Calculated properties

DFT (r2SCAN) gives Cd1 O6 Pt1 Rh2 in Cmmm a mean density of states in a window of roughly ±0.4 eV centred on E_F of 0.611 states/eV per atom.

r2SCAN+SOC gives In_Ga in Ga1 Rh1 V2 in I4/mmm (sublattice concentration 1/8) a mean density of states in a window of roughly ±0.4 eV centred on E_F of 0.687 states/eV per atom.